Computed values

compound, symmetry, system, theory, remark, result
gas-phase dissociative electron attachment e⁻ + SiH3(OMe) → SiH3 + OCH3⁻, -, -, ωB97M-V//ωB97X-D3(BJ), not checked against measurements, thermochemical threshold at 0 K 3.22 eV
amorphous indium-gallium oxide (1:1 In:Ga), -, "O atom (bonded to 1 In and 2 Ga at 1.86 to 2.18 Å), sample 3, generated by quenching, no defect introduced", r²SCAN, such values missed their lab check; a learned potential made the glass, ¹⁷O quadrupolar coupling constant C_Q 5.67 MHz; quadrupolar asymmetry 0.73
wurtzite ZnO doped with 8.33% Ca on the cation sites, -, "film orientation (0001), +2% biaxial strain, Zn44Ca4O48 simulation cell, one quasi-random structure", r2SCAN+rVV10, -, average QTAIM atomic charge of Zn 1.28 e; average QTAIM atomic charge of Ca 1.54 e; average QTAIM atomic charge of O -1.30 e
"originally adsorbate-free Ge(100) with buckled dimer rows in p(2×2) order, with 7.8 H nm⁻² added by adsorption", -, "removal of one surface atom as GeH4(g), 1.28 nm² supercell", r2SCAN+rVV10, "not checked against measurements; a rebuilt layer, which a real surface needn't reach; an upper bound", "E_rem, lowest value among the sites found, any ligands sourced from the surface 3.72 eV"
Cl substituting for Al at the coincidence interface of NiAl(110) with bcc Ta(110), -, "Γ = 1/0.70 atoms/nm², 2:3 interface supercell, twisted by 0°, Ta lattice strained 0.1% and 0.1%", RPBE, "the same calculation in r2SCAN missed its lab check; an idealized interface, with no sites tried inside the Ta; the conductor would break within itself first", "ΔW_sep per solute atom (Rice-Wang), solute on the NiAl fracture surface, negative for embrittlement -2.18 eV"
isolated system of one neutral iridium atom and one neutral thallium atom, -, "lowest electronic state found, classical scattering, repulsive part of the potential, vs. center-of-mass energy", scalar-relativistic MP2, "not checked against measurements; less sure, as one determinant describes the pair poorly", diffusion cross-section Q⁽¹⁾ at E = 100 eV 5.92 Å²; diffusion cross-section Q⁽¹⁾ at E = 300 eV 3.97 Å²
alpha-quartz SiO2, -, "Zn_Si, ground-state configuration in each charge state", HSEsol, the supercell may bias an open shell's anisotropy; not checked against measurements, "lowest eigenvalue of the elastic dipole tensor in charge state -1, with the Fermi level at the VBM (positive for lattice expansion) 0.3 eV; intermediate principal value of the force dipole tensor (elastic dipole, positive for dilation of the crystal) in the -1 charge state, E_F at the valence band top 0.4 eV; largest eigenvalue of the defect force-dipole tensor at charge -1, with the Fermi level at the valence band edge (positive when the defect expands the lattice) 5.7 eV"
otherwise H-saturated Si(001)(2×1), -, "reaction SiHCl3(g) → SiHCl2* + Cl* (dissociative adsorption; SiHCl2 goes to the As atom and Cl to the Si atom) at the two atoms of one dimer (bare Si and bare As), 2.36 nm² supercell", transition-state theory on r2SCAN+rVV10, this method missed its lab check on barriers, "log10[k(800 °C)/s⁻¹], starting from the adsorbed state 7.7"
the gas-phase reaction Al(N(CH3)2)3 → Al(CH3NCH2)(N(CH3)2)2 + H, -, -, ωB97M(2)//PBE0-D3(BJ), not checked against measurements, reaction enthalpy Δ_rH at T = 298 K 378.9 kJ/mol
reaction PH2(SH)(g) → PH2(g) + SH(g), -, -, PBE0-D3(BJ)//ωB97X-D3(BJ), not checked against measurements, bond dissociation energy (BDE) at 0 K 2.80 eV
CNH2(ads) on Al3Sc(111) with Al/Sc termination, -, -, rev-vdW-DF2, this method missed its lab check, "formation energy referenced to gas-phase CH4, NH3 and H2 1.56 eV"
ruthenium (0001) surface with adsorbed AlF, -, supercell area of 1.02 nm², optB88-vdW//rev-vdW-DF2, not checked against measurements; at best metastable in rev-vdW-DF2; lies above a mixture of thinner and denser layers in rev-vdW-DF2, "average chemisorption or physisorption energy per adsorbate at 12.8 per nm², negative if bound -2.96 eV"
gaseous TaI5, -, name: tantalum pentaiodide, ωB97M-V//ωB97X-D3(BJ), "not checked against measurements; unsure, as CCSD(T) disagrees; probably a little low, as the bonds to iodine come out too short", anion vertical detachment energy 3.31 eV
m-HfO2, -, "Ta_i, M_tot = 1 μ_B at q = 0, M_tot = 0 μ_B at q = -1", r2SCAN + one-dimensional multiphonon theory with HSE06 coupling, "such values missed their lab check badly, and real capture can be far faster", "direct nonradiative multiphonon electron capture cross section at T = 300 K, initial charge state 0 2.9e-15 cm²"
SiI2OCH3(ads) → CH3O(ads) + SiI2(ads) on NbSi2(10-12) with Si termination, -, -, rev-vdW-DF2, not checked against measurements; the surface itself rearranges, "reaction energy E_rxn, non-interacting separate adsorbates -0.17 eV"
Os, "P63/mmc, no. 194", "free-standing wire, 1.5 nm across and running along [0001],, 54 atoms per unit cell", RPBE on rescaled r2SCAN geometries, functionals differ widely on its moments, N(E_F) 1.14 states/(eV atom)